Simulation summary

Q: What does HSE06 give for silver arsenide (Ag3As11) (Cm)?
A: The shortest distance from Ag to its first shell of neighbours is 2.603 Å and the longest distance from Ag to its first shell of neighbours is 2.751 Å.

Task: estimate the r2SCAN+D3(BJ) result for AgAuS2 (C2/m).
Answer: shortest distance from Ag to its first shell of neighbours 2.444 Å and longest distance from Ag to its first shell of neighbours 2.444 Å

Task: estimate the HSE06 result for potassium silver zinc oxide (KAgZn3O4) (Cm).
Answer: shortest distance from Ag to its first shell of neighbours 2.197 Å and longest distance from Ag to its first shell of neighbours 2.338 Å